DFT results

Crystal, Space group, Case, Theory, Remark, Result
CaAs2, "P21/m, #11", -, optB88-vdW, -, theoretical energy gap 0.0 eV
Al3BP2As2, "R3m, #160", "neutral V_{B}, 32-atom cell, from the pure elements", GGA-PBEsol, doubtful, E_form 0.6 eV
MnAu3Cu4, "Pmma, #51", "Fe_{Mn}, 1 in 4", BEEF-vdW, -, electronic density of states near the Fermi level (within about 0.4 eV) 0.417 states/eV per atom; degree of spin polarisation around EF -30.67 %; total spin moment per cell 15.32 Bohr magnetons; maximum site-projected spin moment 3.867 Bohr magnetons
SrMgAu2Ge2, "P-3m1, #164", "(11-20) face, 8.9 Å film", TM, doubtful, electronic density of states near the Fermi level (within about 0.2 eV) 0.512 states/eV per atom
Cu2ZnSnS4, Pmn21, "Br substituting for S (site 1 of 3), 1 in 16", GGA-PBEsol, -, substitutional energy 0.7 eV
Zr2TiGeO8, "Cmm2, #35", -, MS1, -, theoretical widest DOS gap near the Fermi level EF 2.653 eV; theoretical gap between the highest occupied and lowest unoccupied levels 2.653 eV
lithium permanganate, "Cmcm, #63", "neutral Li_{i}, 48-atom cell", r²SCAN, -, largest displacement of a host atom 0.094 Å
IrNi, "R-3m, #166", "Au_{Ni}, 1 in 16", r2SCAN+rVV10, -, electronic density of states near the Fermi level (within about 0.4 eV) 1.325 states/eV per atom